crystal	symmetry	theory	result
ZnInAlSe4	I-4	r²SCAN+rVV10	nearest-neighbour Al–Se distance 2.40 angstrom; nearest-neighbour Zn–Se distance 2.46 angstrom; nearest-neighbour In–Se distance 2.60 angstrom
C14H10N2OS	Pc	r²SCAN+rVV10	electron effective mass for density of states calculations 5.1 m_e; effective density of states for electrons at T = 300 K 2.9e+20 cm^-3; E_CB2 − E_CB1 0.00 eV; hole effective mass m_h* 1.5 m_e; density-of-states mass m_d* for holes 3.0 m_e; effective density of states in the valence band at 300 K 1.3e+20 cm^-3
LiMn2Fe2(PO4)4	Pm	r²SCAN+U	average volume of lithium atoms by Bader partitioning 3.3 Å^3; average volume of manganese atoms by Bader partitioning 9.2 Å^3; average volume of iron atoms by Bader partitioning 8.0 Å^3; average volume of phosphorus atoms by Bader partitioning 2.8 Å^3; average volume of oxygen atoms by Bader partitioning 14.7 Å^3
TiTe3	P2_1/m	r²SCAN+rVV10	Re ε_r at 633 nm wavelength 8.4; imaginary part of the relative permittivity at 633 nm 14
Ta2CrCo3	R-3m	DFT-r2SCAN	average volume of tantalum atoms by Bader partitioning 14.9 Å^3; average volume of chromium atoms by Bader partitioning 11.1 Å^3; average volume of cobalt atoms by Bader partitioning 12.6 Å^3
TlLu2F7	Cmmm	DFT-r2SCAN	effective mass of electrons along the crystallographic a axis 0.82 m_e; electron mass parallel to the c-axis 0.89 m_e; effective mass of electrons along the crystallographic b axis 1.7 m_e
YScMg2	P4/mmm	DFT-r2SCAN	Y-site V_zz -0.83 ×10²¹ V/m²; η_Q(Y) 0.00; Sc-site V_zz 0.60 ×10²¹ V/m²; η_Q(Sc) 0.00; abs(C_Q) for Sc 3.21 MHz; highest ν_NQR(Sc) 0.687 MHz
Sr4Ga(CN2)N3	P2_1/c	r²SCAN shifted to the HSE06 gap	refractive index (589 nm, 20° from c) 2.25; b-axis refractive index at 589 nm 2.26; RI at 589 nm (vibration direction 12° from a) 2.45
C16H16N4O4	P-1	r²SCAN+rVV10	hole effective mass m_h* at 13° to the [11−1] axis 3.6 m_e; hole effective mass m_h* at 17° to the [101] axis 4.8 m_e; hole effective mass m_h* at 19° to the [1−1−1] axis 26 m_e
Fr3AlGe2O7	C2/c	DFT-r2SCAN	O 2p orbital occupancy per atom 5.1; barycentre of the filled part of the O 2p band referenced to the valence band edge E_v -1.93 eV
Ag3Cl8	C2/m	r²SCAN+rVV10	saturation magnetization 0.043 T; spin polarisation at the Fermi level -86 %
Cr2V4Se9	C2/c	DFT-r2SCAN	average volume of chromium atoms by Bader partitioning 10.8 Å^3; average volume of vanadium atoms by Bader partitioning 10.7 Å^3; average volume of selenium atoms by Bader partitioning 26.3 Å^3